Calculated properties

| formula | case | theory | remark | 0 K thermochemical threshold energy [eV] |
|---|---|---|---|---|
| SH⁻ + B(SH)2 fragmentation channel in DEA to gaseous B(SH)3 | - | CCSD(T)//ωB97X-D3(BJ) | not checked against measurements | 2.03 |
| pyridine-loss channel leading to AlF3⁻ in gas-phase DEA to AlF3·py | py: pyridine | ωB97M-V//ωB97X-D3(BJ) | not checked against measurements | 1.00 |
| gas-phase ion-pair formation e⁻ + Se(SiMe3)Cl → SeCl⁻ + SiMe3⁺ + e⁻ | - | B2GP-PLYP-D3(BJ)//ωB97X-D3(BJ) | not checked against measurements | 7.17 |
| electron-impact fragmentation of ZrCl(NH2)2 gas into the cation Zr(NH2)2⁺ and the atomic anion Cl⁻ | - | r²SCAN-D4//ωB97X-D3(BJ) | not checked against measurements | 7.90 |